sodium lithium scandium telluride (NaLiSc$_{2}$Te$_{4}$) (space group I-4, tetragonal); GGA-PBEsol (remark: without LO-TO splitting); highest phonon wavenumber at q = 0 (without LO–TO splitting): 267 cm-1
HfGe3O8 (space group Pm); GGA-PBEsol; theoretical smallest direct gap: 3.348 eV
Sc-Co-Ga compound Sc$_{2}$Co$_{3}$Ga (space group R-3m, rhombohedral); PET-OMat-S (machine-learned potential); Hill shear modulus: 47.30 GPa; modulus of elasticity (Hill average): 126.4 GPa; elastic stiffness coefficient c$_{11}$: 208.2 GPa; elastic stiffness coefficient c$_{12}$: 92.62 GPa; elastic stiffness coefficient c$_{13}$: 94.76 GPa; elastic stiffness coefficient c$_{33}$: 177.6 GPa
Rb$_{3}$NaAuICl$_{2}$ (space group Pm, monoclinic), +1.5% shear strain between [100] and [010]; HSE; theoretical E$_{g}$: 3.52 eV
strontium indium oxide (SrInO$_{3}$) (space group Pm-3m, cubic); GGA-PBEsol; density of electronic states g(E) within roughly 0.4 eV on either side of the Fermi level: 0.749 states/eV per atom; maximum phonon frequency at Γ (simulation cell): 704.1 cm-1
HfPt4 (space group I4/m); HSE; theoretical E$_{g}$: 0.00 eV
lithium calcium silver chloride (LiCa$_{2}$AgCl$_{6}$) (space group R3, rhombohedral); HSE06+BSE; binding energy E$_{bind}$ of the lowest momentum-direct exciton: 1.361 eV; refractive index at λ = 589 nm from the Bethe–Salpeter equation: 1.867
Cd$_{3}$HgZn$_{2}$TeSe$_{5}$ (space group Cm, monoclinic); HSE; formation enthalpy: -0.68 eV/atom
2H-SiC (space group P6$_{3}$mc, hexagonal), +2.25% shear strain between [11-20] and [1-100]; r²SCAN; lowest zone-center optical phonon frequency (negative if imaginary): 269.1 cm-1; mean clamped-ion dielectric constant: 6.592; directionally averaged long-wavelength refractive index: 2.567; vs measured: unstrained SiC (2H, P63mc): electronic permittivity 6.84 (along c), refractive index 2.6686 (at 500 nm)
tungsten titanium carbide (W$_{4}$TiC$_{5}$) (space group Amm2, orthorhombic); GGA-PBEsol; formation enthalpy: -0.20 eV/atom
calcium aluminum titanium oxide (CaAl$_{2}$TiO$_{6}$) (space group R-3, rhombohedral); GGA-PBEsol (remark: without LO-TO splitting); highest phonon wavenumber at q = 0 (without LO–TO splitting): 665 cm-1
cadmium tin selenide (Cd$_{3}$SnSe$_{4}$) (space group I-42m, tetragonal), +2% uniaxial strain along [100], other dimensions held; LDA; total energy per atom referenced to zero strain: 2.306 meV/atom; uniaxial stress σ (positive in tension): 1.251 GPa